According to GGA-PBEsol, Br5 Cs2 Hf1 I1 (I4mm, #107) (ε_[110] = +2%, uniaxial) has an energy relative to the unstrained cell of 0.537 meV/atom and a uniaxial stress, positive in tension of 0.242 GPa.
According to GGA-PBEsol, CdHgZn2Se4 (Cm) (+1% uniaxial strain along [100]) has an energy relative to the unstrained cell of 0.436 meV/atom and a uniaxial stress, positive in tension of 0.556 GPa.
At the N12 level, γ-TeO₂ (strained +3% in shear between [010] and [001]) shows an energy relative to the unstrained cell of 1.876 meV/atom and a shear stress of 1.264 GPa.
According to PET-MAD-S 1.6 (machine-learned potential), MgCdSi2As4 (I-4) (-1.2% uniaxial strain along [110]) has an energy relative to the unstrained cell of 0.839 meV/atom and a uniaxial stress, positive in tension of -0.993 GPa.
According to r²SCAN, CsK2InCl6 (R3) (-2% biaxial strain in the (0001) plane) has an energy relative to the unstrained cell of 2.050 meV/atom and a mean in-plane stress, positive in tension of -0.472 GPa.
At the PET-OMAD-S (machine-learned potential) level, SrCuO2 (Cmcm) (-2% biaxial strain in the (010) plane) shows an energy relative to the unstrained cell of 5.722 meV/atom and a mean in-plane stress, positive in tension of -3.373 GPa.
At the GGA-PBEsol level, Ba1 Si2 (P6/mmm, #191) (biaxially strained by -3% in the (112̄0) plane) (remark: doubtful) shows an energy relative to the unstrained cell of 13.10 meV/atom.
According to r²SCAN, Al2 Ru1 Ti1 (F4̄3m, #216) (ε_biax = +2.4% in the (001) plane, all other strains zero) has an energy relative to the unstrained cell of 16.73 meV/atom and a mean in-plane stress, positive in tension of 7.702 GPa.
According to PET-MAD-S 1.6+D3(BJ) (machine-learned potential), rhombohedral alite (Ca₃SiO₅) (ε_[0001] = -0.5%, uniaxial) has an energy relative to the unstrained cell of 0.140 meV/atom and a uniaxial stress, positive in tension of -0.698 GPa.
At the r²SCAN level, Be3 Se1 Te3 Zn1 (Pm, #6) (biaxially strained by +2% in the (100) plane) shows an energy relative to the unstrained cell of 7.513 meV/atom and a mean in-plane stress, positive in tension of 2.557 GPa.
According to TPSS, ordered Mg₀.₅Cd₀.₅S (P4̄m2, #115) (biaxially strained by -2.4% in the (001) plane) has an energy relative to the unstrained cell of 4.381 meV/atom and a mean in-plane stress, positive in tension of -1.218 GPa.
According to PET-OMat-S (machine-learned potential), zinc blende BeSe (ε_biax = +1.6% in the (110) plane, all other strains zero) has an energy relative to the unstrained cell of 5.079 meV/atom and a mean in-plane stress, positive in tension of 2.815 GPa.
According to MACE-MPA-0 (machine-learned potential), Al2 C1 O1 (P4̄m2, #115) (biaxially strained by +4.5% in the (001) plane) has an energy relative to the unstrained cell of 37.85 meV/atom and a mean in-plane stress, positive in tension of 10.84 GPa.
According to HISS+SOC, Pb5Se4Te (R-3m) (-2% biaxial strain in the (0001) plane) has an energy relative to the unstrained cell of 5.609 meV/atom and a mean in-plane stress, positive in tension of -1.461 GPa.
According to r²SCAN, Cd2SeTe (R3m) (+2% uniaxial strain along [0001]) has an energy relative to the unstrained cell of 2.023 meV/atom and a uniaxial stress, positive in tension of 1.124 GPa.
According to r2SCAN+rVV10, At1 H2 Na3 (I4/mmm, #139) (biaxially strained by -1% in the (001) plane) has an energy relative to the unstrained cell of 0.805 meV/atom and a mean in-plane stress, positive in tension of -0.682 GPa.
At the SCAN level, LaPbSbO6 (P312) (+1% biaxial strain in the (11-20) plane) shows an energy relative to the unstrained cell of 1.361 meV/atom and a mean in-plane stress, positive in tension of 1.649 GPa.
At the rigid-ion Morse (force field) level, Ge1 O4 Ti1 (I4̄m2, #119) (biaxially strained by -2% in the (001) plane) shows an energy relative to the unstrained cell of 9.465 meV/atom and a mean in-plane stress, positive in tension of -7.035 GPa.
According to PET-OMat-S (machine-learned potential), In1 N3 Sc1 Y1 (Imm2, #44) (biaxially strained by -0.5% in the (001) plane) has an energy relative to the unstrained cell of 0.729 meV/atom and a mean in-plane stress, positive in tension of -1.777 GPa.
According to GFN1-xTB (tight binding), ordered Sn₀.₂₅Si₀.₇₅ (Pmma, #51) (ε_[001] = -2%, uniaxial) has an energy relative to the unstrained cell of 1.693 meV/atom and a uniaxial stress, positive in tension of -1.217 GPa.
According to SevenNet-0 (machine-learned potential), Mo1 N2 Zn1 (P6₃/mmc, #194) (biaxially strained by +0.5% in the (0001) plane) has an energy relative to the unstrained cell of 0.760 meV/atom and a mean in-plane stress, positive in tension of 2.442 GPa.
At the MACE-MPA-0 (machine-learned potential) level, MgTe (F-43m) (+2.4% uniaxial strain along [110]) shows an energy relative to the unstrained cell of 1.846 meV/atom and a uniaxial stress, positive in tension of 0.704 GPa.
According to r²SCAN, O2 Sr1 Zn1 (R3̄m, #166) (ε_biax = +2% in the (101̄0) plane, all other strains zero) has an energy relative to the unstrained cell of 8.556 meV/atom and a mean in-plane stress, positive in tension of 3.497 GPa.
According to rev-vdW-DF2, Cl4 Rb3 Tl1 (I4/mmm, #139) (ε_biax = +3% in the (100) plane, all other strains zero) has an energy relative to the unstrained cell of 8.667 meV/atom and a mean in-plane stress, positive in tension of 1.188 GPa.